Calculated properties

Calculations on a neutral selenium antisite on the molybdenum site (Se_Mo) (site 1 of 2) in a sheet of WMo2Se6 (27-atom supercell) with AM05 yield an E_vac − E_CBM of 4.74 eV.
With SCAN, we obtain for a sheet of SnInS2Br in P21/m (2 layers) an E_vac − E_CBM of 4.65 eV.
With hybrid DFT (HSE06), we obtain for the (001) surface of Ca2MnN3 in P-1 (11.5 Å film) (remark: doubtful) an E_vac − E_CBM of 3.17 eV.
With hybrid DFT (HSE06), we obtain for orthorhombic Ga3NPAs (010) in Imm2 (5.5 Å slab) an E_vac − E_CBM of 4.42 eV.
With hybrid DFT (HSE06), we obtain for the (010) surface of Mg2Cd2ZnS5 in Cm (4.0 Å film) an E_vac − E_CBM of 3.16 eV.
With hybrid DFT (HSE06), we obtain for rhombohedral HgZn4S2Te3 (11-20) in R3m (4.1 Å slab) an E_vac − E_CBM of 3.03 eV.
With HISS, we obtain for a two-dimensional structure of monoclinic CuF3 in C2/m (2L) an E_vac − E_CBM of 8.18 eV.
With DFT-PBEsol, we obtain for substitutional nitrogen on the oxygen site (N_O) (1-fold site) in a sheet of ZrW2O8 (1-in-24 replacement) an E_vac − E_CBM of 7.42 eV.
Calculations on a sheet of SbS2 with DFT (LDA) yield an E_vac − E_CBM of 3.69 eV.
With DFT (LDA), we obtain for orthorhombic Zn2CdS3 (110) in Cmc21 (17.5 Å slab) an E_vac − E_CBM of 4.29 eV.
Calculations on tetragonal HfAsP (100) in P4/nmm (3.6 Å slab) with DFT-PBEsol yield an E_vac − E_CBM of 4.72 eV.
With DFT (LDA), we obtain for the (001) surface of Y2PbTe4 in C2/m (13.6 Å film) an E_vac − E_CBM of 5.16 eV.